DFT results

AlIn2PAs2 [Imm2, no. 44]; DFT-PBE; lowest optical phonon at the zone centre (negative if imaginary): 50.96 cm⁻¹
Pb2K2PSb [P3m1, no. 156]; DFT-PBE; lowest optical phonon at the zone centre (negative if imaginary): 26.85 cm⁻¹
Zn4Hg4S7Se [P3m1, no. 156], -1.5% uniaxial strain along [0001]; DFT-PBE; lowest optical phonon at the zone centre (negative if imaginary): 17.28 cm⁻¹
MnFe2Ni9 [P4/mmm]; MACE-MPA-0 (machine-learned potential); lowest optical phonon at the zone centre (negative if imaginary): 109.0 cm⁻¹
TaO2F [P4/mmm, no. 123], -3.6% uniaxial strain along [001]; DFT-PBE; lowest optical phonon at the zone centre (negative if imaginary): -121.0 cm⁻¹
Ga-I; DFT (LDA); lowest optical phonon at the zone centre (negative if imaginary): 72.12 cm⁻¹
Al6PAs3Sb2 [Cm, no. 8]; PET-OMAD-S (machine-learned potential); lowest optical phonon at the zone centre (negative if imaginary): 51.88 cm⁻¹
CsCl-type RbBr [Pm-3m], +2.25% uniaxial strain along [110]; DFT-PBE; lowest optical phonon at the zone centre (negative if imaginary): 51.65 cm⁻¹
BiInScLaO6 [Pm, no. 6]; MACE-MPA-0 (machine-learned potential); lowest optical phonon at the zone centre (negative if imaginary): -66.66 cm⁻¹
In2TeSe, two-dimensional crystal, -1% biaxial strain in its plane; PET-OMat-S (machine-learned potential); lowest optical phonon at the zone centre (negative if imaginary): 30.81 cm⁻¹
Mn6SSe4Te [P3m1, no. 156]; PET-OMat-S (machine-learned potential); lowest optical phonon at the zone centre (negative if imaginary): 16.08 cm⁻¹
BiAs [R3m, no. 160], on the lattice of BiSb; rVV10; lowest optical phonon at the zone centre (negative if imaginary): 96.26 cm⁻¹
Mg3Zr2O7 [Cmc21]; rigid-ion Morse (force field); lowest optical phonon at the zone centre (negative if imaginary): -25.07 cm⁻¹
YNa2S2F [Cmmm, no. 65]; DFT-PBEsol; lowest optical phonon at the zone centre (negative if imaginary): 74.25 cm⁻¹
AlNO4 [P3121]; DFT-PBEsol; lowest optical phonon at the zone centre (negative if imaginary): 87.74 cm⁻¹; mean electronic relative permittivity: 3.003; long-wavelength refractive index (mean over directions): 1.733; birefringence (extraordinary less ordinary index): 0.029
Hg2AgAu [Fm-3m, no. 225], on the lattice of AuAgGa2; MACE-MPA-0 (machine-learned potential); lowest optical phonon at the zone centre (negative if imaginary): 98.40 cm⁻¹
sapphire (Al2O3); PET-MAD-S 1.6 (machine-learned potential); lowest optical phonon at the zone centre (negative if imaginary): 302.6 cm⁻¹
Th3Ge2 [P4/mbm], -2.25% biaxial strain in the (001) plane, other dimensions held; PET-OMat-S (machine-learned potential); lowest optical phonon at the zone centre (negative if imaginary): 61.32 cm⁻¹
AlSrGe [P-6m2, no. 187]; DFT-PBEsol (remark: doubtful: the smearing may have much effect on the result); lowest optical phonon at the zone centre (negative if imaginary): 56.43 cm⁻¹
hcp Al; DFT-PBE; lowest optical phonon at the zone centre (negative if imaginary): 131.5 cm⁻¹
NaRbH2O2 [Pm, no. 6], -1% uniaxial strain along [001]; DFT-PBEsol; lowest optical phonon at the zone centre (negative if imaginary): -187.5 cm⁻¹; mean electronic relative permittivity: 2.341
SnPdCu [I4/mmm, no. 139]; PET-OMat-S (machine-learned potential); lowest optical phonon at the zone centre (negative if imaginary): 77.14 cm⁻¹
ZnTe [P6422, no. 181]; PET-MAD-S 1.6 (machine-learned potential); lowest optical phonon at the zone centre (negative if imaginary): 54.16 cm⁻¹
MoTaSe4 [P-6m2, no. 187]; PBE+D3(BJ); lowest optical phonon at the zone centre (negative if imaginary): 27.69 cm⁻¹
Ag2LiH6 [P321, no. 150]; SevenNet-0 (machine-learned potential) (remark: doubtful: it relaxed to a cell whose proportions differ from the given one's by over 8%); lowest optical phonon at the zone centre (negative if imaginary): -592.3 cm⁻¹
SnGeSi2O8 [Cmmm, no. 65]; DFT-PBE; lowest optical phonon at the zone centre (negative if imaginary): 151.4 cm⁻¹
hexagonal HfB2, -3% uniaxial strain along [0001]; DFT-r2SCAN; lowest optical phonon at the zone centre (negative if imaginary): 467.1 cm⁻¹
Te3MoO12 [Pmm2, no. 25]; CHGNet 0.3.0 (machine-learned potential); lowest optical phonon at the zone centre (negative if imaginary): -130.8 cm⁻¹
TiO2 [P3221, no. 154], -1.2% biaxial strain in the (11-20) plane; DFT-PBEsol; lowest optical phonon at the zone centre (negative if imaginary): 68.53 cm⁻¹; mean electronic relative permittivity: 3.706; long-wavelength refractive index (mean over directions): 1.925; vs measured: unstrained TiO2 (phase not stated): refractive index = 2.584 (single crystal); unstrained TiO2 (rutile, P42/mnm): electronic permittivity = 7
Ge3Si [P-3m1, no. 164], +1% biaxial strain in the (11-20) plane; Tersoff (force field); lowest optical phonon at the zone centre (negative if imaginary): 74.10 cm⁻¹
CdCl2-type MnCl2 [R-3m], on the lattice of CdCl2; rev-vdW-DF2; lowest optical phonon at the zone centre (negative if imaginary): 128.6 cm⁻¹
Ga4P3As [Amm2]; PET-OMat-S (machine-learned potential); lowest optical phonon at the zone centre (negative if imaginary): 64.07 cm⁻¹